crystal & space group & theory & computed direct band gap [eV] \\
\hline
calcium molybdenum fluoride (CaMoF$_{5}$) & P2$_{1}$/c & HSE06 & 4.04 \\